Formula & System & Functional & Remark & Result \\
\hline
the gas-phase abstraction ReCl5 + H → ReCl4 + HCl & - & transition-state theory with Eckart tunneling on ωB97M-V//ωB97X-D3(BJ) & not checked against measurements; strong spin-orbit coupling is left out & high-pressure-limit log₁₀(reaction efficiency per collision) at 100 °C -3.5; high-pressure-limit log₁₀(reaction efficiency per collision) at 200 °C -3.3; high-pressure-limit log₁₀(reaction efficiency per collision) at 300 °C -3.2; high-pressure-limit log₁₀(reaction efficiency per collision) at 400 °C -3.0 \\
bare Mo(110) & reaction MoCl5 → MoCl4* + Cl* at a full inhibitor layer of benzaldehyde (bound by benzaldehyde → C7H5O* + ½ H2; 2.0 per nm²), less one molecule per cell,, 1.54 nm² cell, gas at 10 Pa & transition-state theory on optB88-vdW//r²SCAN+rVV10 & not checked against measurements; an upper limit; with estimated vibrations & log10 of the reactive uptake coefficient at 400 °C 0.0 \\
the gas-phase ligand exchange Ga(CH3)3 + TiCl4 → Ga(CH3)2Cl + Ti(CH3)Cl3 & - & transition-state theory with Eckart tunneling on ωB97M-V//ωB97X-D3(BJ) & not checked against measurements; a lower saddle may exist & high-pressure-limit log₁₀(reaction efficiency per collision) at 100 °C -8.0; high-pressure-limit log₁₀(reaction efficiency per collision) at 200 °C -7.6; high-pressure-limit log₁₀(reaction efficiency per collision) at 300 °C -7.3; high-pressure-limit log₁₀(reaction efficiency per collision) at 400 °C -7.1 \\
the gas-phase silylation MoOCl4 + Si2Cl6 → MoO(SiCl3)Cl3 + SiCl4 & - & transition-state theory with Eckart tunneling on ωB97M-V//ωB97X-D3(BJ) & not checked against measurements & high-pressure-limit log₁₀(reaction efficiency per collision) at 100 °C -32.8; high-pressure-limit log₁₀(reaction efficiency per collision) at 200 °C -27.2; high-pressure-limit log₁₀(reaction efficiency per collision) at 300 °C -23.5; high-pressure-limit log₁₀(reaction efficiency per collision) at 400 °C -20.9 \\
amorphous MoO$_3$ with 4.1 × 10¹⁴ OH/cm² (model of Mo native oxide) & reaction Ru(chd)(CO)3 → Ru(chd)(CO)2* + CO (Ru(chd)(CO)3 = tricarbonyl(1,3-cyclohexadiene)ruthenium), surface cell area 1.46 nm², p = 10 Pa & transition-state theory on r²SCAN+rVV10 & this method missed its lab check on sticking probabilities; from a constrained structure, not a true saddle; one patch of a glass that a learned potential made; with estimated vibrations & log10 of the reactive uptake coefficient at 250 °C -6.8 \\
bare TiN(100) surface & reaction Mo(PhEt)2 → C16H19Mo* + H* (by C-H scission, on the surface's metal atoms; Mo(PhEt)2 = bis(ethylbenzene)molybdenum) at a full inhibitor layer of aniline (bound by aniline → C6H6N* + ½ H2; 4.5 per nm²), less one molecule per cell,, surface cell area 1.78 nm², p = 10 Pa & transition-state theory on rev-vdW-DF2//r²SCAN+rVV10 & not checked against measurements; a structure isn't fully relaxed; other bonds change too; with estimated vibrations & log10 of the reactive uptake coefficient at 250 °C -14.9 \\
gas-phase protolysis ScCp3 + HCOOH → Sc(HCOO)Cp2 + CpH & - & transition-state theory with Eckart tunneling on ωB97M-V//ωB97X-D3(BJ) & this method missed its lab check on rates; overstated, as the saddle lies below the reactants & high-pressure-limit log₁₀(reaction efficiency per collision) at 100 °C 0.0; high-pressure-limit log₁₀(reaction efficiency per collision) at 200 °C -0.2; high-pressure-limit log₁₀(reaction efficiency per collision) at 300 °C -0.8; high-pressure-limit log₁₀(reaction efficiency per collision) at 400 °C -1.3 \\
SiHCl$_3$ + SiH$_2$ → SiH$_3$SiCl$_3$ (insertion, gas phase) & - & transition-state theory with Eckart tunneling on ωB97M-V//ωB97X-D3(BJ) & this method missed its lab check on rates; part of the path wasn't followed, so the barrier may be higher; overstated, as the saddle lies below the reactants; may be far slower at low pressure & high-pressure-limit log₁₀(reaction efficiency per collision) at 100 °C -1.9; high-pressure-limit log₁₀(reaction efficiency per collision) at 200 °C -2.3; high-pressure-limit log₁₀(reaction efficiency per collision) at 300 °C -2.6; high-pressure-limit log₁₀(reaction efficiency per collision) at 400 °C -2.8 \\
the gas-phase reaction HfCpCl3 + Si(OH)(OSiH3)3 → Hf(OSi(OSiH3)3)Cl3 + CpH & second reactant: a molecular model of a lone silanol; surface modeled: silica & transition-state theory with Eckart tunneling on ωB97M-V//ωB97X-D3(BJ) & not checked against measurements; another of the model's groups binds in the highest saddle, which may lie too low & high-pressure-limit log₁₀(reaction efficiency per collision) at 100 °C -15.8; high-pressure-limit log₁₀(reaction efficiency per collision) at 200 °C -14.5; high-pressure-limit log₁₀(reaction efficiency per collision) at 300 °C -13.5; high-pressure-limit log₁₀(reaction efficiency per collision) at 400 °C -12.8 \\
gas-phase ligand-exchange reaction IrF$_6$ + BCl$_3$ → IrClF$_5$ + BCl$_2$F & - & transition-state theory with Eckart tunneling on ωB97M-V//ωB97X-D3(BJ) & not checked against measurements; strong spin-orbit coupling is left out & high-pressure-limit log₁₀(reaction efficiency per collision) at 100 °C -11.3; high-pressure-limit log₁₀(reaction efficiency per collision) at 200 °C -9.8; high-pressure-limit log₁₀(reaction efficiency per collision) at 300 °C -8.8; high-pressure-limit log₁₀(reaction efficiency per collision) at 400 °C -8.1 \\
the gas-phase silylation ZrF4 + SiH4 → Zr(SiH3)F3 + HF & - & transition-state theory with Eckart tunneling on ωB97M-V//ωB97X-D3(BJ) & not checked against measurements & high-pressure-limit log₁₀(reaction efficiency per collision) at 100 °C -31.8; high-pressure-limit log₁₀(reaction efficiency per collision) at 200 °C -25.7; high-pressure-limit log₁₀(reaction efficiency per collision) at 300 °C -21.6; high-pressure-limit log₁₀(reaction efficiency per collision) at 400 °C -18.8 \\
pristine W(110) & reaction Mo(PhEt)2 → C16H19Mo* + H* (by C-H scission; Mo(PhEt)2 = bis(ethylbenzene)molybdenum) at a full inhibitor layer of (dimethylamino)trimethylsilane (bound by SiMe3(NMe2) → SiC5H14N* + ½ H2; 2.0 per nm²), less one molecule per cell,, surface cell area 1.48 nm², p = 10 Pa & transition-state theory on optB88-vdW//r²SCAN+rVV10 & not checked against measurements; a structure isn't fully relaxed; with estimated vibrations & log10 of the reactive uptake coefficient at 250 °C 0.0 \\
gas-phase reaction of MoCl$_5$ with CH$_3$CH(CH$_3$)OH to form Mo(CH$_3$CH(CH$_3$)O)Cl$_4$ by proton transfer and HCl elimination & - & transition-state theory with Eckart tunneling on ωB97M-V//ωB97X-D3(BJ) & this method missed its lab check on rates & high-pressure-limit log₁₀(reaction efficiency per collision) at 100 °C -5.3; high-pressure-limit log₁₀(reaction efficiency per collision) at 200 °C -5.5; high-pressure-limit log₁₀(reaction efficiency per collision) at 300 °C -5.7; high-pressure-limit log₁₀(reaction efficiency per collision) at 400 °C -5.7 \\
amorphous Al$_2$O$_3$ film surface with an areal OH density of 7.2/nm² & reaction [C2H5O]* + Mo(PhEt)2 → [C2H5O]Mo(PhEt)* + PhEt (Mo(PhEt)2 = bis(ethylbenzene)molybdenum) at a full inhibitor layer of ethanol (bound by EtOH + OH* → C2H5O* + H2O; 5.4 per nm²), surface cell area 1.11 nm², p = 10 Pa & transition-state theory on r²SCAN+rVV10 & not checked against measurements; an unconfirmed saddle; one patch of a glass that a learned potential made; the slab has a lower form; with estimated vibrations & log10 of the reactive uptake coefficient at 250 °C -26.3 \\
amorphous HfO$_2$ film surface with an areal OH density of 6.7/nm² & reaction OH* + tBuCOOH → O2CtBu* + H2O (tBuCOOH = pivalic acid), surface cell area 1.19 nm², p = 10 Pa & transition-state theory on HSE06-D3(BJ)//r²SCAN+rVV10 & r2SCAN+rVV10 missed its lab check on sticking probabilities; an upper limit; no saddle was found; one patch of a glass that a learned potential made; with estimated vibrations & log10 of the reactive uptake coefficient at 250 °C 0.0 \\
pristine Cu(111) & reaction C5H7O2* + H2O → Hacac + OH* at a full inhibitor layer of acetylacetone (enol) (bound by Hacac → C5H7O2* + ½ H2; 2.7 per nm²), surface cell area 1.48 nm², p = 10 Pa & transition-state theory on optB88-vdW//r²SCAN+rVV10 & r2SCAN+rVV10 missed its lab check on layers' densities and losses; an upper limit; from a constrained structure, not a true saddle; with estimated vibrations & log10 of the reactive uptake coefficient at 250 °C -5.0 \\